First-principles data

Ba2Zn4Bi3P [C222, no. 21] (+3% (001) biaxial strain, out-of-plane dimension fixed) was studied in PBEsol (remark: doubtful), where its density of states within about 0.2 eV of the Fermi level equals 0.253 states/eV per atom and its energy relative to the unstrained cell equals 16.01 meV/atom.

Within LDA, BaPtGa [P-6m2, no. 187] is found to have a density of states within about 0.2 eV of the Fermi level of 0.717 states/eV per atom and a mean Fermi velocity of 4.487 10⁵ m/s.

Within HSE12s, TiTaAlC [P6_3mc, no. 186] is found to have a density of states within about 0.2 eV of the Fermi level of 0.290 states/eV per atom.

Within PBEsol, Pd7Pb [I4/mmm, no. 139] is found to have a density of states within about 0.2 eV of the Fermi level of 1.258 states/eV per atom, a shear modulus (Hill average) of 46.40 GPa, a Young's modulus (Hill average) of 128.2 GPa, an elastic constant C11 of 211.7 GPa, an elastic constant C12 of 164.4 GPa and an elastic constant C13 of 165.6 GPa.

LaCuAl2Ga [I4mm, no. 107] (biaxially strained by -1.5% in the (001) plane) was studied in r2SCAN+SOC, where its density of states within about 0.2 eV of the Fermi level equals 0.267 states/eV per atom, its energy relative to the unstrained cell equals 3.550 meV/atom and its mean in-plane stress, positive in tension equals -2.013 GPa.

Pd2Au [Immm, no. 71] was studied in rMS-RPBEl, where its density of states within about 0.2 eV of the Fermi level equals 1.424 states/eV per atom and its mean Fermi velocity equals 2.850 10⁵ m/s.

Within r2SCAN, BaAs3 [C2/m, no. 12] is found to have a density of states within about 0.2 eV of the Fermi level of 0.054 states/eV per atom.

TiVC2 [R-3m, no. 166] was studied in HSE06, where its density of states within about 0.2 eV of the Fermi level equals 0.318 states/eV per atom and its mean Fermi velocity equals 5.425 10⁵ m/s.

Within HSE06, Zr5Si [R32, no. 155] (same cell size and shape as Ti5Si) is found to have a density of states within about 0.2 eV of the Fermi level of 0.658 states/eV per atom.

Within optB88-vdW, CaLaNi2Si4 [Amm2, no. 38] (under 6 GPa) is found to have a density of states within about 0.2 eV of the Fermi level of 0.413 states/eV per atom.

Within MS-B86bl, YTaAs [I4/mmm, no. 139] (+2.25% (001) biaxial strain, out-of-plane dimension fixed) is found to have a density of states within about 0.2 eV of the Fermi level of 0.629 states/eV per atom, an energy relative to the unstrained cell of 18.08 meV/atom and a mean in-plane stress, positive in tension of 6.067 GPa.

Zr2GeAsTe2 [P-4m2, no. 115] was studied in LDA, where its density of states within about 0.2 eV of the Fermi level equals 0.287 states/eV per atom.